AlIn₃O₄Cl₄ (Fmm2, No. 42) / rVV10 / harmonic mean of the directional hole effective masses: 1.598 m_e / shear modulus (VRH average): 23.98 GPa / Young's modulus (Voigt–Reuss–Hill average): 59.76 GPa / Γ-point frequency of the computational cell's topmost phonon branch: 659.0 cm-1 / ΔE_mix vs. Pmmn InOCl and Pmmn AlOCl: 28.93 meV per atom / Voigt-Reuss-Hill Poisson ratio ν_VRH: 0.246
Zr₂PtNiGe₂ (R3m, No. 160) / evGW0@r²SCAN / calculated minimum direct band gap: 1.575 eV
CaBi₂ZrO₆ (R3, No. 146), at 6 GPa / DFT (PBEsol) / static relative permittivity: 32.6
CdHg₄Se₄Te (Imm2, No. 44) / r2SCAN meta-GGA / crystallographic density Dx: 7.372 g/cm3 / avg. NN distance rNN: 2.693 Å / a: 4.437 Å / b: 4.438 Å / cell parameter along the c axis: 31.07 Å / mean distance d_avg of the 4 nearest atoms from the Hg site: 2.702 Å
Ta₃Ge₂Si₄ (C222, No. 21) / LAK / calculated band gap Eg: 0.00 eV
SrZn2Ag3 (P6/mmm) / HSE06 hybrid DFT / calculated band gap Eg: 0.00 eV
Al₅PBi₂Sb₂ (Imm2, No. 44) / DFT (PBEsol) / ΔEf: -0.06 eV atom⁻¹
RbK3N4F2 (Cm), at 15 GPa / DFT-LDA / V/N: 13.4 Å³ per atom
kesterite copper zinc germanium sulfide, +1.5% biaxial strain in the (110) plane / rev-vdW-DF2 / strain energy per atom: 3.672 meV per atom / mean in-plane stress (negative in compression): 1.946 GPa
K₂CdSnCl₆ (R3̄, No. 148) / HSE06 hybrid DFT / crystallographic density Dx: 2.888 g/cm3 / avg. NN distance rNN: 2.766 Å / a: 7.560 Å / cell parameter along the c axis: 18.19 Å / average bond length from K to its 9 closest atoms: 3.569 Å
YScPdPt (Amm2, No. 38), on the lattice of YScPdCu / DFT (PBEsol) / density of states within about 0.2 eV of the Fermi energy: 0.706 states/eV per atom / Fermi-surface average of vF: 4.063 10⁵ m/s / free-carrier plasma energy averaged over all directions: 4.309 eV / direction-averaged ρλ: 12.48 10⁻¹⁶ Ω m²
MgSc₃O (Pm3̄m, No. 221), +3% shear strain between [110] and [001] / HSE12 (remark: without LO-TO splitting) / highest phonon wavenumber at q = 0 (without LO–TO splitting): 412 cm-1